First-principles data

Q: What does our DFT code (r²SCAN) give for the TiN gate on the HfO<sub>2</sub>/SiO<sub>2</sub> dielectric bilayer (2.2 nm/0.7 nm) with 1 cap-plane scandium, 4 contact-plane tungsten and 2 second-plane oxygen atoms?
A: The Vth is 0.142 V, the common logarithm of the gate leakage current per unit area is -4.96 A/cm², the channel sheet charge density is 8.07 10¹²/cm² and the effective metal work function is 4.35 eV.

Task: estimate the VASP (PBE) result for the TiC/1.8 nm HfO<sub>2</sub>/0.74 nm SiO<sub>2</sub> gate stack with 1 N in the O layer.
Answer: Vth -0.352 V, channel sheet charge density 16.7 10¹²/cm² and effective metal work function 3.85 eV